Computed values

CCSD(T)//ωB97X-D3(BJ) gives the gas-phase dissociative ionization e⁻ + ICN → CI⁺ + N + 2 e⁻ (parent molecule: cyanogen iodide) a 0 K thermochemical limit for the reaction of 16.54 eV.
hybrid DFT (HSE06) predicts that the B_Si defect in HfSiO4 (hafnium silicate) (#141) (charge +1, spin 1, about C2v symmetry, nucleus: B with 4 O at 1.41 to 1.55 Å, part of the defect, 1.55 Å from the atom with the most spin) (remark: a lower, rearranged state exists; in a test radical the isotropic part was over 25% off the all-electron value) has an a_iso(¹¹B) of -19.0 MHz and an axial part b of the boron-11 hyperfine tensor (where A∥ = a + 2b) of -1.28 MHz.
r²SCAN ΔSCF on r²SCAN+rVV10 geometries predicts that an N atom (bonded to 2 C and Hf; one of 2 alike) of intact adsorbed HfCp(NMe2)3 on O(2×2)/Ru(0001) surface with hcp-site O at 1/4 ML coverage (at a coverage of 0.99/nm²) (remark: not checked against measurements) has an initial-state part of the N 1s shift (relative to N bonded to 2 C and Hf in gaseous HfCp(NMe2)3, after adding the adsorbate-free surface's work function) of 1.71 eV.
DFT (r2SCAN) gives Ru vacancy diffusion along the Σ3(112)[1-10] symmetric tilt grain boundary in CsCl-type RuAl (remark: not checked against measurements) a defect segregation energy, E_seg, from the RuAl bulk to the boundary (negative for attraction) of -0.17 eV.
harmonic transition-state theory on RPBE//rev-vdW-DF2 predicts that the surface reaction Ti(NH3)Cl2(ads) → Ti(HCl)(NH2)Cl(ads) on TiN(100) with N/Ti termination has a log10(k_f/s⁻¹) at 200 °C of -2.4, a log10(k_f/s⁻¹) at 300 °C of 0.3, a log10(k_f/s⁻¹) at 400 °C of 2.3 and a base-10 logarithm of the reverse reaction rate constant in s⁻¹ at 300 °C of 12.0.
LAK on r²SCAN geometries gives an O atom (bonded to 1 In, 1 Ga and 1 Zn; 3.85 Å from the defect) at interstitial H (charge -1; as a hydroxyl; nearest metals Zn at 2.5 Å, In at 2.5 Å, In at 2.5 Å, In at 2.7 Å and Zn at 2.9 Å) in amorphous oxide with a metal composition of In:Ga:Zn = 4:2:3 (remark: such values missed their lab check; a learned potential made the glass; it may ionize in a larger cell; metals trap two of the electrons, and in HSE06 such forms are almost never as stable as charge +1) an oxygen-17 quadrupolar coupling C_Q of 2.80 MHz.
r²SCAN+rVV10 predicts that a slab model of the orthorhombic Pca21 ZrO2 (001) surface (free-standing, 2 cation layers) (2 × (2 F in place of one O) on each side of the 27 Å² cell, polar c-axis, sides named by the as-cut polarization direction) (remark: not checked against measurements; the film left that phase as it relaxed, and what it became depends on the search) has an interlayer relaxation between cation layers 1 and 2 relative to the bulk (numbered from the positive polar surface) of 11.0 %.
r²SCAN-D4//PBE0-D3(BJ) gives the gas-phase reaction [GaMe2(SMe)]2 → 2 GaMe2(SMe) (remark: not checked against measurements) a ΔH_diss at 298 K of 140.9 kJ/mol.